First-principles data

Pb4HgBr8 in C2/m by r2SCAN+rVV10 -> calculated smallest direct band-gap energy E_g,dir 2.18 eV, calculated E_gap with SO coupling 1.66 eV
Ca5Pt2Au intermetallic in I4/mcm, #140 by r2SCAN -> volume 26.3 Å³/atom
NaScSn2Cl8 in P2/m by r2SCAN+rVV10 -> conduction-band effective mass 1.20 m_e
ScZrSn2 intermetallic in P2/c, #13 by r2SCAN -> resistivity–mean free path product along the worst axis 58.3 ×10⁻¹⁶ Ω m²
Fr5ClF4 in C2/m, #12 by r2SCAN+rVV10 -> calculated band gap 5.02 eV
LaPdPtAl intermetallic in R3m, #160 by r2SCAN -> width of the hyperbolic frequency range 0.00 eV, average interband ε₂ between 800 and 2500 nm 35
gadolinium iron borate in P3_121, #152 by r2SCAN+U -> ΔH_f -2.49 eV per atom
Li2Cu2HfS4 in C2/m by r2SCAN shifted to the HSE06 gap -> RI at 589 nm (close to the ab-plane normal) 2.72, n_b(589 nm) 3.05, principal refractive index at 589 nm (5° from a) 3.23
NbPd2Cu intermetallic in I4/mmm, #139 by r2SCAN -> inverse volume compressibility 204 GPa
Rb3Cu2PdF9 (rubidium copper palladium fluoride) in P-3m1, #164 by r2SCAN -> degree of spin polarisation at the Fermi energy -100 %
trigonal zirconium molybdate in P-31c, #163 by r2SCAN+rVV10 -> mean Bader basin volume V_Bader of Zr 10.2 Å³, mean Bader basin volume V_Bader of Mo 10.8 Å³, mean Bader basin volume V_Bader of O 17.0 Å³
Ti4W2Al3C3 (titanium tungsten aluminum carbide) in C2/c, #15 by r2SCAN -> tungsten electric field gradient (V_zz) 5.55 ×10²¹ V/m², EFG asymmetry parameter η at the W site 0.42